First-principles data

DFT-r2SCAN run on CuFeO (P4/nmm) finished: real dielectric function ε1(633 nm) = -0.09, imaginary part of the dielectric function at 633 nm = 9.9
DFT-r2SCAN run on Zr2CoIr3Si4 (P-4m2) finished: real dielectric function ε1(633 nm) = 1.4, imaginary part of the dielectric function at 633 nm = 21
DFT-r2SCAN run on Ho₂Ni₂In (Cmmm) finished: real dielectric function ε1(633 nm) = -6.3, imaginary part of the dielectric function at 633 nm = 16
DFT-r2SCAN run on Fe₂Ni (P3̄m1) finished: real dielectric function ε1(633 nm) = -3.8, imaginary part of the dielectric function at 633 nm = 22
DFT-r2SCAN run on Ca₂PtP₂ (C2/m) finished: real dielectric function ε1(633 nm) = 5.1, imaginary part of the dielectric function at 633 nm = 10
DFT-r2SCAN run on NiGe₄ (I4/mmm) finished: real dielectric function ε1(633 nm) = -9.4, imaginary part of the dielectric function at 633 nm = 29
DFT-r2SCAN run on ZrPd₆Au (P4/mmm) finished: real dielectric function ε1(633 nm) = 7.8, imaginary part of the dielectric function at 633 nm = 27
DFT-r2SCAN run on LaRh₅Ge₂ (Immm) finished: real dielectric function ε1(633 nm) = -3.0, imaginary part of the dielectric function at 633 nm = 23